With r2SCAN+rVV10, we obtain for the (100) surface of orthorhombic CuBa$_{2}$O$_{3}$ [Immm] (7.5 Å film) a surface formation energy of 1.20 J/m2.
Calculations on the (10-10) surface of trigonal Ga$_{2}$Co$_{2}$Ge [P-3m1] (3.4 Å film) with HSE06 (remark: doubtful: it includes the strain energy of another functional's geometry) yield a surface formation energy of 1.87 J/m2.
With MACE-MPA-0 (machine-learned potential), we obtain for the (110) surface of tetragonal Au$_{5}$Ti$_{3}$ [P4/mmm] (9.6 Å film) a surface formation energy of 1.08 J/m2.
With r2SCAN+SOC, we obtain for the (10-10) surface of trigonal Ga$_{4}$In$_{2}$As$_{3}$Sb$_{3}$ [P31m] (19.1 Å film) (remark: doubtful: it includes the strain energy of another functional's geometry) a surface formation energy of 0.49 J/m2.
Calculations on the (100) surface of Y2Sc2CSb2 [I4/mmm] (11.1 Å film) with PBEsol yield a surface formation energy of 1.23 J/m2.
With HSE06, we obtain for the (11-20) surface of BaSrMgPd [R3m] (9.1 Å film) (remark: doubtful: it includes the strain energy of another functional's geometry) a surface formation energy of 0.44 J/m2.
With PBEsol, we obtain for the (100) surface of tetragonal AlPtLaSi$_{2}$ [I4mm] (6.5 Å film) a surface formation energy of 1.22 J/m2.
Calculations on the (010) surface of monoclinic Bi$_{3}$SbTe$_{6}$ [P2$_{1}$/m] (4.3 Å film) with HISS (remark: doubtful: it includes the strain energy of another functional's geometry) yield a surface formation energy of 0.17 J/m2.
Calculations on the (001) surface of orthorhombic Al$_{2}$PtBa [Cmcm] (11.0 Å film) with rMS-RPBEl (remark: doubtful: it includes the strain energy of another functional's geometry) yield a surface formation energy of 0.92 J/m2.
With PBEsol, we obtain for the (110) surface of tetragonal Zn$_{4}$PtY$_{5}$ [P4/mmm] (5.0 Å film) a surface formation energy of 1.23 J/m2.
With r2SCAN, we obtain for the (11-20) surface of Hf2GeN [P63/mmc] (6.4 Å film) a surface formation energy of 1.73 J/m2.
Calculations on the (010) surface of PbSnSTe [Cm] (10.7 Å film) with LDA (remark: doubtful: it includes the strain energy of another functional's geometry) yield a surface formation energy of 0.51 J/m2.
With r2SCAN, we obtain for the (110) surface of tetragonal AuPdSc$_{2}$ [P4/mmm] (9.4 Å film) a surface formation energy of 1.27 J/m2.
With PBEsol+SOC, we obtain for the (110) surface of tetragonal Al$_{3}$Fe$_{2}$Ru [P4/mmm] (4.1 Å film) a surface formation energy of 2.18 J/m2.
With PBEsol, we obtain for the (001) surface of orthorhombic AuY$_{2}$ [Pnma] (13.3 Å film) a surface formation energy of 1.22 J/m2.
With HSE06, we obtain for the (100) surface of Ru2O5 [C2/m] (7.7 Å film) (remark: doubtful: it includes the strain energy of another functional's geometry) a surface formation energy of 0.73 J/m2.
Calculations on the (010) surface of orthorhombic PdHfSb [Pnma] (8.7 Å film) with PBEsol yield a surface formation energy of 1.34 J/m2.
With MS1, we obtain for the (11-20) surface of trigonal ordered Ba$_{0.5}$Ca$_{0.5}$AuAs [P-3m1] (6.7 Å film) (remark: doubtful: it includes the strain energy of another functional's geometry) a surface formation energy of 0.80 J/m2.
With LDA, we obtain for the (110) surface of L10 IrTa (4.0 Å film) a surface formation energy of 3.64 J/m2.
With vdW-DF2, we obtain for the (11-20) surface of hexagonal Ta$_{2}$BP [P6$_{3}$/mmc] (8.3 Å film) (remark: doubtful: it includes the strain energy of another functional's geometry) a surface formation energy of 2.66 J/m2.
Calculations on the (010) surface of monoclinic Ca$_{4}$PBr$_{5}$ [C2/m] (4.2 Å film) with r2SCAN yield a surface formation energy of 0.43 J/m2.
Calculations on the (110) surface of MgAgAs-type SnAuTm (4.7 Å film) with PBEsol yield a surface formation energy of 1.01 J/m2.
With r2SCAN, we obtain for the (11-20) surface of rhombohedral NbTaTi$_{2}$C$_{3}$ [R3m] (4.6 Å film) a surface formation energy of 3.37 J/m2.
With LDA, we obtain for the (001) surface of Ta4NbC4 [I4/m] (4.4 Å film) (remark: doubtful: it includes the strain energy of another functional's geometry) a surface formation energy of 2.56 J/m2.
Calculations on the (010) surface of monoclinic PtRh$_{3}$Mn [P2$_{1}$/m] (3.8 Å film) with PBEsol (remark: not the ground state) yield a surface formation energy of 2.60 J/m2.
Calculations on the (100) surface of monoclinic Al$_{5}$Cu$_{4}$Co [C2/m] (10.0 Å film) with r2SCAN+rVV10 (remark: doubtful: it includes the strain energy of another functional's geometry) yield a surface formation energy of 2.02 J/m2.
With MEAM (force field), we obtain for the (11-20) surface of hexagonal Ni$_{5}$Co [P-6m2] (3.7 Å film) a surface formation energy of 1.94 J/m2.
Calculations on the (001) surface of Au3Ag2In2 [C2/m] (13.2 Å film) with LDA (remark: doubtful: it includes the strain energy of another functional's geometry) yield a surface formation energy of 1.24 J/m2.
Calculations on the (001) surface of monoclinic AlGa$_{2}$ScO$_{6}$ [C2/c] (10.3 Å film) with HISS (remark: doubtful: it includes the strain energy of another functional's geometry) yield a surface formation energy of 1.55 J/m2.
With r2SCAN+SOC, we obtain for the (110) surface of TaW5 [C2/m] (12.0 Å film) (remark: doubtful: it includes the strain energy of another functional's geometry) a surface formation energy of 4.02 J/m2.
Calculations on the (11-20) surface of rhombohedral Sn$_{4}$MgTe$_{5}$ [R-3m] (6.6 Å film) with HSE06 (remark: doubtful: it includes the strain energy of another functional's geometry) yield a surface formation energy of 0.38 J/m2.
Calculations on the (110) surface of FeSi2 [P4/mmm] (5.7 Å film) with PBEsol yield a surface formation energy of 2.11 J/m2.